DFT results

InGa2YN4 in No. 111 by DFT (PBE) => mean atomic volume 14.5 Å³ per atom
2H-WS2 in P63/mmc by GW (G₀W₀@PBE) => calculated band gap E_g 1.47 eV; vs observed: band gap 1.3 eV (2H, bulk)
BaAl2HfO6 in Imm2, on the lattice of SrAl2HfO6 by DFT-LDA => calculated band gap E_g 3.67 eV
Al2AsSb in No. 156, +4.5% axial strain along [1-100] at fixed cross-section by DFT (PBE) => strain energy 16.15 meV atom⁻¹, σ_uniaxial (tensile > 0) 4.132 GPa